Computed values

Q: What does PBEsol give for neutral hydrogen at an interstitial site in HfZrGeSnO8 (I-4) (24 atoms/cell)?
A: The net μ_spin per cell is 1 μB and the largest local magnetic moment (spin contribution) is 0.476 μB.

Q: What does SCAN give for ordered Ta0.8Nb0.2C (R-3m)?
A: The average DOS within approximately ±0.4 eV of the Fermi level is 0.323 states/eV per atom.

Q: What does rigid-ion Morse (force field) give for the (1 0 0) surface of alpha-PbO2-type germanium oxide (thickness t = 6.6 Å)?
A: The E_surf is 2.79 J/m².

Task: estimate the LDA result for the (1 1 0) surface of intermetallic Mo2CoNi (Pmmm) (thickness t = 8.6 Å).
Answer: average DOS within approximately ±0.2 eV of the Fermi level 0.956 states/eV per atom

Task: estimate the PBEsol result for the (1 1 0) surface of Zr2CN (P4/mmm) (thickness t = 11.5 Å).
Answer: E_surf 1.68 J/m²

Q: What does LDA give for a two-dimensional structure of yttrium oxide iodide (YOI) (P4/nmm) (3 monolayers)?
A: The electron affinity (EA) is 3.06 eV.

Task: estimate the HSE06@PBE result for the (0 1 0) surface of LiNa2N3O6 (Imm2) (thickness t = 5.1 Å).
Answer: electron affinity (EA) 1.92 eV

Q: What does PBE give for arsenic on the silicon site (site 2 of 3) in ordered PtGe0.25Si0.75 (Pm) (site fraction 1/12)?
A: The average DOS within approximately ±0.4 eV of the Fermi level is 0.282 states/eV per atom.